crystal & space group & system & theory & remark & result \\
\hline
amorphous SiO$_2$ with 4.1 OH/nm² & - & reaction C3H9Si* + NH3 → C3H11NSi + H* at a full inhibitor layer of (dimethylamino)trimethylsilane (bound by SiMe3(NMe2) + H* → SiC3H9* + C2H7N; 2.8 per nm²), 10 Pa gas pressure, 1.45 nm² cell & transition-state theory on r²SCAN+rVV10 & this method missed its lab check on layers' densities and losses; one patch of a glass that a learned potential made; the slab has a lower form & log10 of the rate constant of desorption of the gaseous product in s⁻¹ (250 °C) 11.1; log10 of the reaction probability per collision (250 °C) -14.0 \\
isolated O⁰–Ar⁰ atom pair & - & lowest-lying state found, measured from the free-atom dissociation limit & scalar-relativistic Hartree-Fock & not checked against measurements & interaction energy (2.4 Å apart) 0.385 eV; interaction energy (2.6 Å apart) 0.185 eV; interaction energy (2.8 Å apart) 0.088 eV \\
otherwise hydrogen-terminated 4H-SiC(0001) surface with steps one bilayer high & - & reaction H(g) + SiH3* → SiH2* + H2(g) (abstraction by a radical) at a surface C atom at a step's edge, H bonded to a neighbouring C, A = 2.62 nm² per cell & RPBE//r²SCAN+rVV10 & not checked against measurements & reaction energy (from the separated reactants to the separated products) -0.85 eV; reaction energy (from the separated reactants to the adsorbed products, before desorption) -0.85 eV; desorption energy of the gaseous product 0.00 eV \\
underdense amorphous InGaZnO$_4$ of density 4.75 g/cm³ & - & In atom (with a share of the trapped electrons; neighbours O at 2.10, 2.16, 2.18, 2.20 and 2.57 Å; nearest metal In at 3.04 Å; 1.93 Å from the defect) at an O vacancy (charge 0; the missing O was bonded to 3 In; nearest metals In at 1.8 Å, In at 1.9 Å, In at 2.3 Å, Ga at 3.2 Å and Zn at 3.6 Å) & r2SCAN & a learned potential made the glass & gain of s electrons in the atom's sphere (relative to the same atom without the defect) 0.05 \\
AlH$_3$(N(CH$_3$)$_3$)/Mo(110) & - & - & RPBE//rev-vdW-DF2 & the same calculation in rev-vdW-DF2 missed its lab check; some starts fell apart, so it may be short-lived & adsorption energy (negative if bound) -2.60 eV; formation energy (against Al(s), CH4(g), NH3(g) and H2(g)) 0.78 eV \\
MoSi$_2$ & I4/mmm, no. 139 & C11b-type, sheared along [100] on the (013) plane, remaining stresses relaxed to zero & r2SCAN & - & shortest Mo-Si distance (among the unstrained crystal's neighbours, at the highest stress) 2.47 Å; longest Mo-Si distance (among the unstrained crystal's neighbours, at the highest stress) 2.98 Å; shortest Si-Si distance (among the unstrained crystal's neighbours, at the highest stress) 2.42 Å; longest Si-Si distance (among the unstrained crystal's neighbours, at the highest stress) 2.85 Å \\
aqueous cleavage of the Si-O bond of Si(OH)2-O in the ring Si(OH)2O(Si(OH)2O) (a cluster model of strained SiO2) by OH⁻ & - & 3 extra explicit H2O, [etchant] = 1 M, associative pathway & ωB97M-V/SMD//B3LYP-D4 & this method missed its lab check & Gibbs energy barrier at 25 °C (largest rise from the reactants or any minimum reached first) 44.2 kJ/mol; log10 of the Eyring rate per bond in s⁻¹ (25 °C, 1 mol/L of etchant) 5.0 \\
reaction Ir(acac)2* + H* → Ir(acac)* + Hacac* on Al/Ir-terminated IrAl(110) & - & Hacac: acetylacetone (enol), acac: acetylacetonate & rev-vdW-DF2 & this method missed its lab check; the barrier may be far too high, as the path may not begin at the reactant's lowest pose; DFT didn't follow the whole path & activation barrier from the separately adsorbed reactants 2.34 eV \\
(2×2)-O/Ru(0001) (0.25 ML, hcp hollow) & - & surface Ru atom (bonded to O and 9 Ru, and to 2 C of the adsorbate; 0.9 Å below the adsorbate-free surface's top heavy atom) beside the adsorbed product of the step Ru(dmbd)(CO)3 → Ru(dmbd)(CO)2* + CO* (dmbd = 2,3-dimethylbutadiene), 0.99 nm⁻² coverage & PBEsol ΔSCF on r²SCAN+rVV10 geometries & its lab check passed, but had no case like this; the product may have lower forms & core-level Ru 3d5/2 binding energy (from the Fermi level, calibrated to one measured line) 280.25 eV; core-level Ru 3d5/2 binding-energy shift (relative to the substrate's own line) 0.26 eV \\
(10-10) surface of wurtzite ZnO with 1.5 HF per nm² adsorbed on the bare surface & - & surface area of 1.34 nm² per cell & r²SCAN+rVV10 & from a provisional projection & mean ICOHP of the intact back bonds to O before the modification (surface Zn bonded to 1 F of the added atoms) -2.41 eV; mean ICOHP of the intact back bonds to O after the modification (surface Zn bonded to 1 F of the added atoms) -1.87 eV \\
non-crystalline In-Ga oxide of metal composition In:Ga = 1:2 & - & O atom (bonded to 2 In and 1 Ga; to 2 In and 2 Ga without the defect; 1.49 Å from the defect) at an O vacancy (charge +2; the missing O was bonded to 1 In and 2 Ga; nearest metals In at 1.9 Å, Ga at 2.0 Å, Ga at 2.1 Å, In at 3.3 Å and In at 3.4 Å) & LAK on r²SCAN geometries & such values missed their lab check; a learned potential made the glass; includes a lasting rearrangement of the glass & quadrupole coupling C_Q of ¹⁷O 7.38 MHz \\
H$_2$O on AlN(0001) with F:top-Al = 3:4 & - & adsorbed as the whole molecule, 1.00 per square nanometre & r²SCAN+rVV10 & the slab has an unscreened polarization field; a bond of the surface opens & net Bader charge on the adsorbate 0.00 e; vacuum level shift on adsorption 0.21 eV \\